Computed values

In experiments on ScPrO3 (Pnma), the band gap is 4.74 eV. Calculations on perovskite ScPrO3 with HSE06 hybrid DFT (remark: 4f levels left out) yield a calculated E_gap of 6.1 eV.